| formula | symmetry | case | method | remark | result |
|---|---|---|---|---|---|
| HF2⁻-induced splitting of the Mo–N bond in the oxidized molybdenum nitride surface model MoO2(OH)-NHMoO2OH under aqueous conditions | - | 3 additional explicit water molecules, 1 M etchant, alternative to the lowest pathway found, incoming group binds to the metal first | r2SCAN-D4/SMD//B3LYP-D4 | this method missed its lab check; the metal has fewer neighbors than in many solids, so may react far more easily than its film; the metal may hold too few waters; ωB97M-V's barriers on metals are below measured ones; forms with a further bridge, which can be much lower, were left out | Δ‡G at 25 °C (greatest increase from the reactants or any preceding local minimum) 23.7 kJ/mol |
| gas-phase reaction MoH2Cp2 + Si(OCH3)(OSiH3)3 → MoH2(CH3O)Cp + Si(OSiH3)3(cyclo[CHCHCHCHCH]) | - | second reactant: a molecular model of a methoxy group; surface modeled: silica | ωB97M-V//ωB97X-D3(BJ) | not checked against measurements; the saddle lies below the separated products | ΔH‡ (298 K, singlet path, vs. separated reactants) 201.2 kJ/mol |
| (0001)-oriented α-Al2O3 with a hydroxylated surface containing 15.3 bridged OH groups/nm² | - | etch step *Al + *OH + HF(g) + H2O(g) → *Al-F + H2O(g) + H2O(g) (HF turning OH into H2O, with H2O as the proton's relay), periodic surface cell, 1.37 nm² in area | r2SCAN+rVV10 | a surface atom is also pulled from its site | d(Al–F) of the new bond in the product 1.68 Å |
| diffusion of the pair of substitutional Ru and a vacancy on Al sites along the (112)[1-10] symmetric tilt grain boundary in θ-CuAl2 | - | - | RPBE | not checked against measurements; the defect's lowest form includes an antisite, and might come apart; a path might leave an antisite behind; a lower path may exist | diffusion barrier along [1-10] 2.34 eV; diffusion barrier along [11-1] 2.34 eV; excess migration barrier over bulk for the easiest direction 1.35 eV; migration barrier in the easiest direction minus the bulk's, plus the segregation energy -1.16 eV |
| ligand redistribution MoF6(g) + In(CH3)3(g) → Mo(CH3)F5(g) + In(CH3)2F(g) | - | - | CCSD(T)//ωB97X-D3(BJ) | not checked against measurements | ΔH of reaction at 298 K -2.9 kJ/mol |
| Mo2N | I41/amd | free-standing 1.12 nm thick (101) film, 18 atomic layers, both faces Mo-terminated and cut 0.94 Å above the next Mo/N layer | RPBE on rescaled r2SCAN geometries | - | g(EF), electronic density of states per atom at the Fermi level 0.721 states/(eV atom) |
| F-terminated 4H-SiC(000-1), one F per top C atom | - | etch step F(g) → F (on its neighbour Si), with the surface's C-Si parted (the first reaction of F• near the C-Si back bond of (*Si)3CF), periodic surface cell, 0.98 nm² in area | rev-vdW-DF2//r2SCAN+rVV10 | not checked against measurements; on the hexagonally stacked one of this polytype's two terraces | initial-state adsorption energy E_ads (negative values indicate binding) -0.26 eV; reaction energy referenced to the separated reactants -2.50 eV |
| MgO | Fm-3m | fluorine-fluorine pair (F_O–F_O), charge +1, spin 1/2, about D2h symmetry, nucleus: O with 6 Mg at 2.10 Å, 4.77 Å from the atom with the most spin, mean of 2 alike | DD-PBE0 on HSE06 geometries | this charge is never the stable one | ¹⁷O Fermi contact term -11.6 MHz; anisotropic part b of the ¹⁷O hyperfine interaction (A∥ = a_iso + 2b) -0.32 MHz; e²qQ/h for ¹⁷O -0.40 MHz; ∫(ρ↑ − ρ↓) dV over the atom's Voronoi cell 0.003 electrons |
| gas-phase protolysis TaH3Cp2 + PH3 → TaH3(PH2)Cp + CpH | - | - | ωB97X-D3(BJ) | - | entropy of reaction at 298 K and 1 bar 48.9 J/(mol K); zero-point vibrational energy contribution to the heat of reaction -0.2 kJ/mol |
| interstitial O in a non-crystalline In-Ga-Zn mixed oxide (In:Ga:Zn = 1:1:4 by moles of metal) | - | where, in charge state 0, a peroxide bond joins an O lying 2.00 Å from Zn and 2.20 Å from In to an O lying 1.97 and 1.99 Å from two Zn atoms | DD-PBE0 | a learned potential made the glass; not checked against measurements, and a related check on crystals missed; a single hole may be bound too weakly; one site in one model; includes a lasting rearrangement of the glass; a lower form of another sort isn't counted | E_CBM - E(0/-) 0.98 eV; E_CBM - E(-/2-) 1.72 eV; E(0/-) - E_VBM 2.32 eV; E(-/2-) - E_VBM 1.58 eV |
| SiClF2* → SiF2* + Cl* on Si-terminated HfSi(210) (b < c < a) | - | - | RPBE//rev-vdW-DF2 | not checked against measurements | energy change of the surface reaction, each species adsorbed on its own -0.15 eV |
| monoclinic ZrO2 | P21/c | titanium-vacancy pair (Ti_Zr–V_O), charge -1, spin 1/2, on the O site with 3 Zr at a mean 2.09 Å, about C1 symmetry, nucleus: O with 3 Zr at 2.12 to 2.26 Å and 1 Ti at 2.18 Å, 2.18 Å from the atom with the most spin | hybrid DFT (HSE06) | - | ¹⁷O Fermi contact term 2.79 MHz; anisotropic part b of the ¹⁷O hyperfine interaction (A∥ = a_iso + 2b) 2.06 MHz; ∫(ρ↑ − ρ↓) dV over the atom's Voronoi cell 0.017 electrons; p-orbital spin population in the atom's PAW sphere -0.003 electrons |